Computed values

Mg2TiAl5 [I4/mmm] by r²SCAN -> R(450 nm) 64 %, R(550 nm) 62 %, R(633 nm) 64 %, R(650 nm) 64 %
HfNb5 [#65] by r²SCAN -> R(450 nm) 52 %, R(550 nm) 51 %, R(633 nm) 57 %, R(650 nm) 59 %
TiMnNi2Pt2Al2 [P-4m2] by r²SCAN -> R(450 nm) 47 %, R(550 nm) 51 %, R(633 nm) 48 %, R(650 nm) 47 %
YMn2C2 [#70] by r²SCAN -> R(450 nm) 41 %, R(550 nm) 45 %, R(633 nm) 49 %, R(650 nm) 50 %
ScHfNi2Sb2 [#122] by r²SCAN -> R(450 nm) 44 %, R(550 nm) 44 %, R(633 nm) 41 %, R(650 nm) 41 %
Co5AuS8 [#216] by r²SCAN -> R(450 nm) 41 %, R(550 nm) 43 %, R(633 nm) 44 %, R(650 nm) 43 %
TiPd8Sb2 [#71] by r²SCAN -> R(450 nm) 58 %, R(550 nm) 61 %, R(633 nm) 62 %, R(650 nm) 63 %
La2PdAg2 [#38] by r²SCAN -> R(450 nm) 39 %, R(550 nm) 45 %, R(633 nm) 54 %, R(650 nm) 55 %
ScNb4S8 [#194] by r²SCAN -> R(450 nm) 36 %, R(550 nm) 34 %, R(633 nm) 38 %, R(650 nm) 38 %
CaCuAl6 [#123] by r²SCAN -> R(450 nm) 66 %, R(550 nm) 61 %, R(633 nm) 55 %, R(650 nm) 55 %
BiTiGeO6 [#163] by r²SCAN -> R(450 nm) 25 %, R(550 nm) 20 %, R(633 nm) 20 %, R(650 nm) 20 %
La2YPt2AgIn3 [#38] by r²SCAN -> R(450 nm) 48 %, R(550 nm) 51 %, R(633 nm) 56 %, R(650 nm) 59 %
LaAl4 [#139] by r²SCAN -> R(450 nm) 63 %, R(550 nm) 58 %, R(633 nm) 60 %, R(650 nm) 59 %
La2PdPtAu [#11] by r²SCAN -> R(450 nm) 45 %, R(550 nm) 46 %, R(633 nm) 47 %, R(650 nm) 47 %
Zr5AuSb3 [#193] by r²SCAN -> R(450 nm) 42 %, R(550 nm) 48 %, R(633 nm) 52 %, R(650 nm) 53 %
Y3RhIn3Sn2 [#189] by r²SCAN -> R(450 nm) 47 %, R(550 nm) 52 %, R(633 nm) 50 %, R(650 nm) 51 %
HfNb2As [Cmcm] by r²SCAN -> R(450 nm) 49 %, R(550 nm) 51 %, R(633 nm) 51 %, R(650 nm) 52 %
trogtalite (cobalt diselenide) by r²SCAN -> R(450 nm) 39 %, R(550 nm) 44 %, R(633 nm) 42 %, R(650 nm) 42 %
Ca3PdIn3Sn2 [#189] by r²SCAN -> R(450 nm) 50 %, R(550 nm) 60 %, R(633 nm) 62 %, R(650 nm) 62 %
Ca2In3Si2 [#12] by r²SCAN -> R(450 nm) 61 %, R(550 nm) 61 %, R(633 nm) 61 %, R(650 nm) 61 %
LaMgAgGa [F-43m] by r²SCAN -> R(450 nm) 54 %, R(550 nm) 60 %, R(633 nm) 64 %, R(650 nm) 64 %
PdSn4S3 [#6] by r2SCAN+rVV10 -> R(450 nm) 46 %, R(550 nm) 50 %, R(633 nm) 46 %, R(650 nm) 45 %
La4Cu5Sb8 [P4mm] by r²SCAN -> R(450 nm) 51 %, R(550 nm) 50 %, R(633 nm) 50 %, R(650 nm) 50 %
Ti3Ta2B6 [#65] by r²SCAN -> R(450 nm) 48 %, R(550 nm) 47 %, R(633 nm) 48 %, R(650 nm) 48 %
TaPd12Ga3 [P4/mmm] by r²SCAN -> R(450 nm) 58 %, R(550 nm) 65 %, R(633 nm) 65 %, R(650 nm) 64 %
Co2AlB2 [#65] by r²SCAN -> R(450 nm) 38 %, R(550 nm) 38 %, R(633 nm) 43 %, R(650 nm) 44 %
Pt5Cu3 [#65] by r²SCAN -> R(450 nm) 64 %, R(550 nm) 69 %, R(633 nm) 72 %, R(650 nm) 73 %
Sc3Ni4Sn4 [#71] by r²SCAN -> R(450 nm) 47 %, R(550 nm) 45 %, R(633 nm) 48 %, R(650 nm) 48 %
Ca2In5Bi [#55] by r²SCAN -> R(450 nm) 77 %, R(550 nm) 78 %, R(633 nm) 79 %, R(650 nm) 80 %
VW8 [#139] by r²SCAN -> R(450 nm) 52 %, R(550 nm) 54 %, R(633 nm) 59 %, R(650 nm) 59 %
SrIrPdGa2 [#119] by r²SCAN -> R(450 nm) 48 %, R(550 nm) 61 %, R(633 nm) 59 %, R(650 nm) 58 %
ScHfCu4 [#123] by r²SCAN -> R(450 nm) 50 %, R(550 nm) 50 %, R(633 nm) 50 %, R(650 nm) 50 %